diffusion of subsurface P toward the Al/Sc-terminated Al₃Sc(111) surface (1.1 × 10¹⁴ P atoms/cm², migration from the most favorable site 2.15–4.3 Å deep to the most favorable one no deeper than 2.15 Å) was studied in BEEF-vdW on rescaled rev-vdW-DF2 geometries (remark: not checked against measurements; a host atom moved far off its site; metastable, as a structure with a displaced host atom lies over 1 eV lower; the saddle leads to a state with a displaced host atom; not the effective barrier, as the route passes a lower minimum that would trap the atom), where its energy of the saddle point relative to the starting site, without zero-point energy equals 0.30 eV.
Within rev-vdW-DF2, penetration of atomic sulfur into the silicon-terminated (101̄2) surface of NbSi₂ (1.0 S atoms/nm², from the lowest-energy site within 2.15 Å below the surface to the lowest-energy site at a depth of 2.15–4.3 Å) (remark: not checked against measurements; a host atom moved far off its site; metastable, as a structure with a displaced host atom lies over 1 eV lower; the saddle leads to a state with a displaced host atom; not the effective barrier, as the route passes a lower minimum that would trap the atom) is found to have an energy of the saddle point relative to the starting site, without zero-point energy of 1.06 eV.
Within rev-vdW-DF2, penetration of atomic hydrogen into the silicon-terminated (110) surface of Mo₃Si (1.5 H atoms/nm², from the lowest-energy site within 2.15 Å below the surface to the lowest-energy site at a depth of 2.15–4.3 Å) (remark: not checked against measurements; not the effective barrier, as the route passes a lower minimum that would trap the atom) is found to have an energy of the saddle point relative to the starting site, without zero-point energy of 0.62 eV.
Within BEEF-vdW on rescaled rev-vdW-DF2 geometries, outward Cl diffusion at Ti(0001) (1.9 × 10¹⁴ Cl atoms/cm², migration from the most favorable site 2.15–4.3 Å deep to the most favorable one no deeper than 2.15 Å) (remark: not checked against measurements; magnetic, but relaxed without spin; a whole plane shifted sideways, so it may depend on the slab's size; not the effective barrier, as the route passes a lower minimum that would trap the atom) is found to have an energy of the saddle point relative to the starting site, without zero-point energy of 1.64 eV.
Within BEEF-vdW on rescaled rev-vdW-DF2 geometries, outward diffusion of S at the Ru(0001) surface (1.7 S atoms/nm², from its most stable site 2.15 to 4.3 Å deep to that on the surface) (remark: not checked against measurements; metastable, as a structure with a displaced host atom lies lower; the saddle leads to a state with a displaced host atom; not the effective barrier, as the route passes a lower minimum that would trap the atom) is found to have an energy of the saddle point relative to the starting site, without zero-point energy of 0.10 eV.
Within r2SCAN+rVV10 on rescaled rev-vdW-DF2 geometries, outward diffusion of F at the Si-terminated TaSi2(10-12) surface (the most weakly bound atom of an adsorbed layer of 9.8 F atoms/nm² (10 per cell), with the others left on the surface, from its most stable site 2.15 to 4.3 Å deep to that up to 2.15 Å deep) (remark: not checked against measurements; the layer reconstructs the surface, and other reconstructions may be lower; metastable, as a structure with a displaced host atom lies lower; the saddle leads to a state with a displaced host atom; not the effective barrier, as the route passes a lower minimum that would trap the atom) is found to have an energy of the saddle point relative to the starting site, without zero-point energy of 1.02 eV.
inward diffusion of P at the Si-terminated CoSi2(111) surface (2.0 P atoms/nm², from its most stable site up to 2.58 Å deep to that 2.58 to 5.16 Å deep) was studied in BEEF-vdW on rescaled rev-vdW-DF2 geometries (remark: not checked against measurements; the thin clean slab is slightly more stable with its upper planes slid; metastable, as a structure with a displaced host atom lies over 1 eV lower; a whole plane shifted sideways, so it may depend on the slab's size; a lower minimum on the outer side makes the barrier from there higher; the saddle leads to a state with a displaced host atom; not the effective barrier, as the route passes a lower minimum that would trap the atom), where its energy of the saddle point relative to the starting site, without zero-point energy equals 0.69 eV.
Within r2SCAN+rVV10 on rescaled rev-vdW-DF2 geometries, O penetration into Cu(100) (adsorbed oxygen at 5.1 atoms per nm² (3 per cell), only the most loosely bound atom below the surface, moving from its most favorable site at most 2.15 Å deep to the most favorable one between 2.15 and 4.3 Å deep) (remark: not checked against measurements; not the effective barrier, as the route passes a lower minimum that would trap the atom) is found to have an energy of the saddle point relative to the starting site, without zero-point energy of 1.05 eV.